| Crystal | System | Method | Remark | Isotropic Fe-57 hyperfine coupling of the atom with the most spin (charge state +1) [MHz] |
|---|---|---|---|---|
| iron substituting for indium together with added hydrogen near the amorphous HfO2/amorphous In2O3 interface | within non-crystalline In2O3, 3.0 Å from interface no. 1 | HSE | one site in one model; this method missed its lab check | -20.4 |